{"compound": "Pb8C5Ge3", "space_group": "Pm, monoclinic", "system": "at 10 GPa", "method": "DFT (PBEsol)", "D(E) averaged from about 0.4 eV below to about 0.4 eV above EF [states/eV per atom]": 0.334}
{"compound": "manganese (Mn)", "space_group": "I-43m, cubic", "method": "DFT (PBE)", "remark": "doubtful", "D(E) averaged from about 0.4 eV below to about 0.4 eV above EF [states/eV per atom]": 1.246, "DOS spin polarization near EF [%]": 5.37, "maximum site-projected spin moment [μB]": 2.803, "expt.": "ordered moment 0.5 μB (α (A12), for Mn, 24g2 site)"}